DFT results

formula	space group	system	method	DOS within ~0.4 eV of EF [states/eV per atom]
Ga7AlN5As3	P1	Cd substituting for Ga (site 7 of 7), 1 in 14	SCAN+rVV10	0.070